Nb15Rh [Pm-3m, no. 221], Zr on the Nb site (site 4 of 4), substituted fraction x = 1/30 / HISS / average DOS within approximately ±0.4 eV of the Fermi level 0.967 states/eV per atom
Sc4AsSb2Bi [P2/m, no. 10], neutral Sb-site vacancy (site 2 of 2), simulation box of 32 atoms / r2SCAN+SOC / average DOS within approximately ±0.4 eV of the Fermi level 0.254 states/eV per atom